DFT results

When BaFeCuGa5 (C2/m, no. 12) is calculated with PBEsol, the average volume per atom is 18.1 Å^3/atom.

When NbPdGe (Pnma, no. 62) is calculated with r²SCAN, the average volume per atom is 15.9 Å^3/atom.

We ran r²SCAN on CoIrIn4 (I422, no. 97) and found that its average volume per atom is 20.2 Å^3/atom.

We ran r²SCAN on TiAl8 (I4/mmm, no. 139) and found that its average volume per atom is 15.9 Å^3/atom.

When SrY4Pt4 (C2/m, no. 12) is calculated with PET-OMAD-S (machine-learned potential), the average volume per atom is 24.8 Å^3/atom.

We ran r²SCAN on Pd5Zn (C2/m) and found that its average volume per atom is 14.7 Å^3/atom.

When CoPt2Cu2 (R3m, no. 160) is calculated with MACE-MPA-0 (machine-learned potential), the average volume per atom is 13.6 Å^3/atom.

We ran PET-OMAD-S (machine-learned potential) on LaZnGe (Cmcm) and found that its average volume per atom is 22.4 Å^3/atom.